InGaZnO4 (amorphous), Zn atom (neighbours O at 1.95, 1.99, 2.05 and 2.13 Å; H at 1.69 Å; nearest metal Ga at 2.89 Å; 1.69 Å from the defect) at interstitial H (charge -1; as H on metal; nearest metals Zn at 1.7 Å, In at 1.8 Å, Ga at 2.9 Å, Zn at 3.0 Å and In at 3.2 Å) | r²SCAN (remark: not checked against measurements; a learned potential made the glass; usually not the lowest form at this charge; includes a lasting rearrangement of the glass; without the cell's charged background, about 0.2 eV higher per unit of positive charge; with the core hole its sign may differ) | initial-state Zn 1s binding-energy shift (relative to its element's mean in the defect-free film): -0.24 eV | initial-state Zn 1s binding-energy shift (relative to the same atom without the defect): -0.34 eV